PBE run on HfCs2PAs in Immm finished: formation energy from the elements = -0.2 eV per atom